Simulation summary

crystal	symmetry	theory	longitudinal wave speed cL in a polycrystal [km s⁻¹]	transverse elastic wave velocity in the polycrystal [km s⁻¹]	Debye characteristic temperature from elastic data [K]
InGa5P4As2	P1, no. 1	DFT-PBEsol	5.391	3.107	368.0
MgZn4S4Te	P1, no. 1	DFT-PBEsol	4.953	2.552	306.4
MgZrNi4	F-43m, no. 216	EAM (force field)	5.628	2.875	398.9
AgPd2Pt5	Amm2, no. 38	DFT-PBEsol	4.256	1.874	254.8